DFT results

| Compound | Space group | Case | Method | Remark | Result |
|---|---|---|---|---|---|
| Hf₅ZrRu₆ | Cmmm | neutral zirconium-on-hafnium antisite defect (site 3 of 3), 36-atom cell | HISS | - | density of states within about 0.4 eV of the Fermi level 0.126 states/eV per atom |
| PtCu₂Al₂ | P3m1 | neutral aluminum-site vacancy (8-fold site), 30-atom cell | DFT (r2SCAN) | - | density of states within about 0.4 eV of the Fermi level 0.330 states/eV per atom |
| post-perovskite CaIrO₃ | - | iridium-site iron, 1 in 6 | hybrid DFT (HSE06) | doubtful: the cells may be in different spin or electronic states, so their differences needn't come from the stated change | density of states within about 0.4 eV of the Fermi level 0.025 states/eV per atom |
| Pt₂BiSb | P6̄m2 | - | DFT (LDA) | - | density of states within about 0.4 eV of the Fermi level 0.500 states/eV per atom |
| Ba₂MgSbO₆ | Fm3̄m | antimony-site phosphorus, 1 in 4 | DFT (PBEsol) | doubtful: the average over energy may be far from the value at the Fermi level itself, and can even change the other way | density of states within about 0.4 eV of the Fermi level 0.546 states/eV per atom |
| Au₅Cu₃ | P4/mmm | copper-site silver (site 1 of 2), 8.33% Ag | GAM | - | density of states within about 0.4 eV of the Fermi level 0.267 states/eV per atom |
| Ba₂IrO₄ | I4/mmm | - | WC+SOC | - | density of states within about 0.4 eV of the Fermi level 0.403 states/eV per atom |
| Ba₂AgIn₃Sn₄ | P4̄m2 | neutral indium-site vacancy (4-fold site), 30-atom cell | r²SCAN+SOC | - | density of states within about 0.4 eV of the Fermi level 0.332 states/eV per atom |
| ScCu9In2 | C2/m | neutral H interstitial, 36-atom cell | HSE12s | - | density of states within about 0.4 eV of the Fermi level 0.362 states/eV per atom |
| B8 AlP | - | aluminum-site germanium, 1 in 36 | optB88-vdW | doubtful | density of states within about 0.4 eV of the Fermi level 0.200 states/eV per atom |
| Zr2Ti2Cr3N7 | R3m | - | DFT (r2SCAN) | - | density of states within about 0.4 eV of the Fermi level 0.259 states/eV per atom; spin polarisation near the Fermi level -23.71 %; largest spin moment on one atom 2.501 μB |
| hexagonal Nb₅Ge₃ | - | - | AM05 | - | density of states within about 0.4 eV of the Fermi level 0.747 states/eV per atom |
| Pd₃S | Cmcm | palladium-site cadmium (10-fold site), 1 in 24 | DFT (PBEsol) | - | density of states within about 0.4 eV of the Fermi level 0.514 states/eV per atom |
| Mg₃TiTa₃N₈ | R3̄m | neutral tantalum-site vacancy, 30-atom cell | DFT (r2SCAN) | - | density of states within about 0.4 eV of the Fermi level 0.202 states/eV per atom |
| Ti2Se3 | P21/m | neutral Se vacancy (3-fold site), 30-atom cell | DFT (PBEsol) | - | density of states within about 0.4 eV of the Fermi level 0.806 states/eV per atom |
| TaPd₂ | Immm | palladium-site silver, 1 in 18 | optPBE-vdW | - | density of states within about 0.4 eV of the Fermi level 0.580 states/eV per atom |
| PdHF₆ | C2/m | neutral fluorine-site vacancy (2-fold site), 32-atom cell | HSE06+D3(BJ) | - | density of states within about 0.4 eV of the Fermi level 0.258 states/eV per atom |
| NbW₃S₆Se₂ | P6̄m2 | neutral tungsten self-interstitial, 36-atom cell | OFR2 | - | density of states within about 0.4 eV of the Fermi level 0.215 states/eV per atom |
| ordered CoGa₀.₂₅Al₀.₇₅ | Pmmm | neutral cobalt-site vacancy (next to 4 Al and 4 Ga), 32-atom cell | hybrid DFT (HSE06) | - | density of states within about 0.4 eV of the Fermi level 0.194 states/eV per atom |
| MnP-type PtSi | - | - | DFT (r2SCAN) | - | density of states within about 0.4 eV of the Fermi level 0.228 states/eV per atom; shear modulus (Hill average) 76.19 GPa; Young's modulus (Hill average) 201.4 GPa; Poisson's ratio (Hill average) 0.322; longitudinal speed of sound in a polycrystal 4.856 km/s; transverse speed of sound in a polycrystal 2.490 km/s |
| Sr₂AgZn₄Ga₃ | C222 | - | DFT (PBEsol) | - | density of states within about 0.4 eV of the Fermi level 0.435 states/eV per atom |
| Sc₂Pd₂Ag | P4/mbm | neutral scandium-site vacancy, 30-atom cell | r²SCAN+SOC | - | density of states within about 0.4 eV of the Fermi level 0.546 states/eV per atom |
| PtAu | P6₃/mmc | neutral gold-on-platinum antisite defect, 48-atom cell | DFT (r2SCAN) | - | density of states within about 0.4 eV of the Fermi level 0.595 states/eV per atom |
| Co₄Ag₅Cu₃ | P3m1 | - | hybrid DFT (HSE06) | - | density of states within about 0.4 eV of the Fermi level 0.301 states/eV per atom; spin polarisation near the Fermi level -24.24 %; largest spin moment on one atom 2.314 μB |